Simulation summary

1. polar orthorhombic (Pca21) ZrO2 with Lu on 6.25% of the cation sites and Ta on 6.25% of the cation sites, stress-free, one quasi-random Zr28Lu2Ta2O64 cell: r2SCAN+rVV10 (remark: not checked against measurements) bulk modulus K (VRH) 209 GPa, Hill-averaged shear modulus 108 GPa
2. gas-phase dissociative ionization e⁻ + SiH2(OEt) → SiH2 + OEt⁺ (rearranged) + 2 e⁻: r2SCAN-D4//ωB97X-D3(BJ) (remark: not checked against measurements) 0 K thermochemical limit for the reaction 10.26 eV